Simulation summary

aqueous-phase Ti–N bond scission by F⁻ in the model cluster Ti(OH)3-NH2 for the oxidised surface of titanium nitride, pathway with the entering group first bound to the metal, at 1 M etchant with 3 more explicit waters by ωB97M-V/SMD//B3LYP-D4 (remark: this method missed its lab check; includes the metal's uptake of water; the metal may hold too few waters) -> Gibbs free energy of association of the separated reactants into the reactant complex at 25 °C 5.1 kJ mol⁻¹, Gibbs free energy change at 25 °C from the separated reactants to transition state 1 (Ti-F bond-forming step) 15.7 kJ mol⁻¹, free energy at 25 °C of the intermediate with the bond unbroken and a new non-aqua ligand on the metal centre, relative to the isolated reactants -24.6 kJ mol⁻¹, free energy of the second transition state (Ti–N bond breaking) relative to the isolated reactants at 25 °C -1.3 kJ mol⁻¹, G_rel of the product complex (25 °C, reference: infinitely separated reactants) -10.9 kJ mol⁻¹
elementary step C2* → 2C* on aluminum-terminated Al3Ti(110) by harmonic transition-state theory on optB88-vdW//rev-vdW-DF2 (remark: the same calculation in rev-vdW-DF2 missed its lab check on barriers; the saddle has no imaginary mode on a rigid slab) -> log₁₀ of the forward rate constant kf (s⁻¹) at 200 °C -0.5, log₁₀ of the forward rate constant kf (s⁻¹) at 300 °C 1.8, log₁₀ of the forward rate constant kf (s⁻¹) at 400 °C 3.4, base-10 logarithm of the per-site reverse rate constant in s⁻¹ at 300 °C and unit coverages 7.4